DFT results

When a single Rh adatom at a B step (with a triangular microfacet) of Ru(0001) is calculated with DFT (PBEsol), the d(Ru)_min at the bottom of the step is 2.50 Å, the Bader partial charge at the base of the step is -0.20 e and the Hirshfeld spin moment, absolute value, at the step's foot is 0.00 Bohr magnetons.